DFT (PBEsol) predicts that MnV3Al2B4 in Cm has a density of states within about 0.4 eV of the Fermi level of 0.699 states/eV per atom and an energy of mixing from Mn2AlB2 and V2AlB2 in the Cmmm structure of -6.113 meV/atom. revPBE gives ordered NaZnAs$_{0.5}$Sb$_{0.5}$ in P4mm (remark: doubtful) a density of states within about 0.4 eV of the Fermi level of 0.037 states/eV per atom. DFT (PBE) predicts that AuIn2 in Fm-3m (remark: doubtful) has a density of states within about 0.4 eV of the Fermi level of 0.329 states/eV per atom. DFT (r2SCAN) predicts that a neutral As vacancy (site 4 of 6) in ordered ZrAs$_{1.5}$P$_{0.5}$ in Pm (periodic cell with 24 atoms) has a density of states within about 0.4 eV of the Fermi level of 0.291 states/eV per atom. r2SCAN+rVV10 predicts that substitutional Zn on the Fe site (site 1 of 2) in Fe$_2$CoPt$_2$Ni$_3$ in C2/m (25% Zn-doped) has a density of states within about 0.4 eV of the Fermi level of 0.583 states/eV per atom, a spin polarisation near the Fermi level of -49.29 %, a net spin moment of the cell of 18.86 μB and a largest spin moment on one atom of 3.301 μB. DFT (PBE) gives substitutional N on the O site (next to 2 Re) in WReO$_6$ in P4/mmm (1/24 substitution) (remark: doubtful) a density of states within about 0.4 eV of the Fermi level of 0.144 states/eV per atom. TPSS gives substitutional Zn on the Pt site in PtAgCuIn in Pmmm (25% Zn-doped) (remark: doubtful: the k-mesh, or the interpolation on it, may be too coarse) a density of states within about 0.4 eV of the Fermi level of 0.327 states/eV per atom. DFT (PBEsol) gives substitutional Bi on the Re site in a sheet of MoReS$_4$ (with 16.7% bismuth and +1.6% equibiaxial strain in the sheet plane) a density of states within about 0.4 eV of the Fermi level of 0.265 states/eV per atom. DFT (PBEsol) predicts that a neutral native N interstitial in ordered Hf$_{0.25}$Zr$_{0.25}$Ti$_{0.5}$N in I$\bar{4}$m2 (periodic cell with 32 atoms) has a density of states within about 0.4 eV of the Fermi level of 0.360 states/eV per atom. DFT (PBE) predicts that V2NbWO8 in Imm2 has a density of states within about 0.4 eV of the Fermi level of 0.450 states/eV per atom, a spin polarisation near the Fermi level of 31.38 % and a largest spin moment on one atom of 1.703 μB. DFT (PBE) gives substitutional Pb on the Ag site in AgAl$_4$ in P$\bar{6}$m2 (25% Pb-doped) a density of states within about 0.4 eV of the Fermi level of 0.378 states/eV per atom. WC predicts that Hg substituting for Ag in Ag in Fm-3m (1 in 27) (remark: doubtful) has a density of states within about 0.4 eV of the Fermi level of 0.310 states/eV per atom.